Task: estimate the r²SCAN+rVV10 result for amorphous H32N31Si30B7 at 2.419 g/cm³ (remark: a learned potential made the glass).
Answer: ε∞ 4.46 and ε(0) 7.49

Q: What does r²SCAN+rVV10 give for glassy Al0.54Y0.46O1.245N0.17 (remark: a learned potential made the glass)?
A: The ε∞ is 3.55 and the ε(0) is 14.0.

Q: What does r²SCAN+rVV10 give for glassy Si0.54Mg0.27B0.1Ca0.09O1.098N0.328 (remark: a learned potential made the glass)?
A: The ε∞ is 2.84 and the ε(0) is 7.89.

Task: estimate the r²SCAN+rVV10 result for amorphous Y54Si27Ti12Hf7 oxide (remark: a learned potential made the glass).
Answer: ε∞ 3.66 and ε(0) 15.1